Calculated properties

Within r2SCAN+D3(BJ)-ATM, ordered Mg$_{0.25}$Hg$_{0.5}$Zn$_{0.25}$S (No. 160) is found to have an average electron effective mass of 0.13 m₀. ordered GaP$_{0.25}$As$_{0.5}$Sb$_{0.25}$ (No. 115) was studied in GFN1-xTB (tight binding) (remark: without LO-TO splitting), where its highest optical phonon frequency at Γ equals 301 cm-1. Within GGA-PBEsol, TlBiS2 (R-3m) is found to have a frequency of the lowest Γ-point optical mode (negative values denote imaginary frequencies) of 43.77 cm-1. Within r²SCAN, Ba1 Li2 O4 Si1 (No. 121) (remark: without LO-TO splitting) is found to have a highest optical phonon frequency at Γ of 864 cm-1.